{"compound": "YSiTe3", "space_group": "P-1", "method": "r2SCAN", "net moment [μB per atom]": 0.0}
{"compound": "HfSeS", "space_group": "P-3m1", "method": "QSGW with the vertex", "band gap by QSGW with the vertex [eV]": 1.45, "least direct gap by QSGW with the vertex [eV]": 2.31}
{"compound": "B2 PdAl", "space_group": "Pm-3m", "system": "compare: structure", "method": "LDA against the same structure relaxed again", "energy in LDA above the lower structure in its try's report [meV per atom]": 46}
{"compound": "InGaSeS2", "space_group": "P-3m1", "method": "HSE06+D3", "energy of formation [eV per atom]": -0.7}
{"compound": "orthorhombic Y2TiO5", "space_group": "Pnma", "method": "r2SCAN", "density [g/cm³]": 4.74, "energy above competing phases [meV/atom]": -20, "cohesive energy [eV/atom]": 7.13}
{"compound": "SrLa12Sn2TcO24", "space_group": "R3", "method": "r2SCAN", "bulk modulus [GPa]": 109}
{"compound": "Al8C3N4", "space_group": "R-3m", "system": "no spin", "method": "r2SCAN", "energy of formation [eV per atom]": -0.9}
{"compound": "NbAl2", "space_group": "Cmmm", "method": "r2SCAN", "bulk modulus [GPa]": 136}
{"compound": "La4Be61Si6", "space_group": "P3", "method": "r2SCAN", "density [g/cm³]": 2.91, "energy above competing phases [meV/atom]": 54, "cohesive energy [eV/atom]": 3.95, "states at Fermi level [per eV per atom]": 0.12}
{"compound": "ZnCN2 (zinc cyanamide)", "space_group": "I-4m2", "system": "(1 1 2) face", "method": "r2SCAN", "surface energy [J/m²]": 0.7}
{"compound": "Bi16O25", "space_group": "P1", "method": "r2SCAN", "energy of formation [eV per atom]": -1.2}
{"compound": "ZrNi3Zn9 (0 2 1)", "space_group": "C2/m", "system": "no spin", "method": "r2SCAN", "surface energy [J/m²]": 1.5}